Computed values

Crystal, Space group, System, Theory, Cell spin magnetic moment [μ_B], Maximum local spin moment [μ_B]
Li₂CoGeS₄, No. 7, "Al substituting for Co, 1 out of 4", PBEsol, 8, 2.011